(001)-oriented polar orthorhombic Hf₀.₅Zr₀.₅O₂ (space group Pca2_1) between short-circuited titanium-terminated TiN(111) electrodes, 8 cation planes thick, ordered alloy, rock-salt TiN strained to fit the film, abrupt single-domain model, polarization counted from cubic fluorite, with Sc in place of all the outermost cations and 1/2 O removed for each outermost cation at its top interface, polarized away from the top interface by r2SCAN+rVV10 (remark: not checked against measurements; the film became distorted at an interface) => out-of-plane polarization change ΔPz from cubic fluorite to the film-center structure at zero field 38.3 μC cm⁻², electric displacement field at the center of the film 34.1 μC cm⁻², out-of-plane lattice strain in the center of the film relative to bulk under the same in-plane strain 0.5 %, average out-of-plane polar displacement of cations relative to anions in the bulk 0.29 Å
ferroelectric orthorhombic (Pca2_1) Hf₀.₅Zr₀.₅O₂(111) sandwiched between short-circuited Ir(111) electrodes, 6 cation planes thick, ordered alloy, fcc Ir strained to fit the film, abrupt single-domain model, polarization counted from cubic fluorite, with 1/2 O removed and 1/2 N added for each outermost cation at its top interface, polarized away from the top interface by r2SCAN+rVV10 (remark: not checked against measurements) => out-of-plane polarization change ΔPz from cubic fluorite to the film-center structure at zero field 34.0 μC cm⁻², electric displacement field at the center of the film 34.9 μC cm⁻², out-of-plane lattice strain in the center of the film relative to bulk under the same in-plane strain 0.0 %, average out-of-plane polar displacement of cations relative to anions in the bulk 0.17 Å
wurtzite Al₀.₆₇Sc₀.₃₃N(0001) sandwiched between short-circuited Ru(0001) electrodes, 8 cation planes thick, ordered alloy with zigzag chains of the rarer cation, hcp Ru strained to fit the film, abrupt single-domain model, with 1/3 N added for each outermost cation at its top interface, polarized away from the top interface by r2SCAN+rVV10 (remark: not checked against measurements) => polarisation perpendicular to the film for its central atomic structure at E = 0, relative to the h-BN-like layered phase 104.7 μC cm⁻², electric displacement field at the center of the film 103.8 μC cm⁻², out-of-plane lattice strain in the center of the film relative to bulk under the same in-plane strain -0.1 %, average out-of-plane polar displacement of cations relative to anions in the bulk 0.50 Å
a shorted capacitor of wurtzite Al0.67Sc0.33N (0001) between Mo(110) electrodes, 8 cation planes thick, ordered alloy with zigzag chains of the rarer cation, bcc Mo strained to fit the film, abrupt single-domain model, with Sc in place of all the outermost cations at its top interface, polarized away from the top interface by r2SCAN+rVV10 (remark: not checked against measurements; carriers spilled into the film in r2SCAN+rVV10, so barriers and fields reflect a pinned band edge, not the interface) => polarisation perpendicular to the film for its central atomic structure at E = 0, relative to the h-BN-like layered phase 116.4 μC cm⁻², electric displacement field at the center of the film 122.4 μC cm⁻²